First-principles data

## C20H16Br2 (space group P-1), at a pressure of 3 GPa
vdW-DF3-opt1 results
remark: doubtful
hole mass (harmonic mean over directions): 2.574 m_e

## NiAs-type BaO (space group P63/mmc)
DFT-r2SCAN results
density: 6.203 g/cm³
mean distance to the nearest neighbour: 2.741 Å
lattice constant a: 3.785 Å
lattice constant c: 6.615 Å
mean distance from the Ba site to its 6 nearest neighbours: 2.741 Å
lab value: BaO (rock salt, Fm-3m): density = 5.992 g/cm³ (298 K, X-ray density)

## MnFe6Ge (space group P-6m2), +1.2% uniaxial strain along [11-20]
DFT-PBEsol results
remark: doubtful
net magnetic moment: 0.7 μB per atom

## Mg2Ti4CN (space group P-3m1), -3% strain along the [0001] axis, no transverse cell relaxation
rMS-RPBEl results
density of states within about 0.2 eV of the Fermi level: 0.622 states/eV per atom
energy relative to the unstrained cell: 9.088 meV/atom
uniaxial stress, positive in tension: -6.460 GPa

## IrSiP (space group Pmn21), (010) biaxial strain, ε = +1.5%
DFT-PBEsol results
volume: 15 Å³ per atom

## Fe7Pt2Pd5 (space group P4/mmm)
DFT (LDA) results
density of states within about 0.4 eV of the Fermi level: 0.859 states/eV per atom
spin polarisation near the Fermi level: -45.60 %
largest spin moment on one atom: 2.792 μB

## Cs2PbF6 (space group Fm-3m)
SevenNet-l3i5 (machine-learned potential) results
shear modulus (Hill average): 4.75 GPa
Young's modulus (Hill average): 12.73 GPa
elastic constant C11: 19.17 GPa
elastic constant C12: 10.40 GPa
elastic constant C44: 5.01 GPa
Poisson's ratio (Hill average): 0.341

## Ca2TiO4 (space group I4/mmm)
DD-RSH-CAM results
calculated smallest direct gap: 5.042 eV

## FeCoNi4 (space group C2/m)
EAM (force field) results
shear modulus (Hill average): 70.97 GPa
Young's modulus (Hill average): 186.5 GPa
Poisson's ratio (Hill average): 0.314
longitudinal speed of sound in a polycrystal: 5.466 km/s
transverse speed of sound in a polycrystal: 2.847 km/s
elastic Debye temperature: 425.8 K

## WRhNi2 (space group P4/mmm), in the TaRhNi2 lattice
DFT-PBEsol results
elastic constant C13: 200.5 GPa
elastic constant C33: 307.0 GPa
elastic constant C44: 128.8 GPa
largest spin moment on one atom: 0.000 μB
Poisson's ratio (Hill average): 0.343
longitudinal speed of sound in a polycrystal: 5.283 km/s

## Ba2HfGeO6 (space group P4/mmm), +1% uniaxial strain along [100]
PET-OMat-S (machine-learned potential) results
energy relative to the unstrained cell: 0.966 meV/atom
uniaxial stress, positive in tension: 2.230 GPa

## Pt5Ni4Co (space group P4/mmm)
PET-OMat-S (machine-learned potential) results
shear modulus (Hill average): 87.19 GPa
Young's modulus (Hill average): 228.6 GPa
elastic constant C11: 348.3 GPa
elastic constant C12: 119.9 GPa
elastic constant C13: 158.2 GPa
elastic constant C33: 255.0 GPa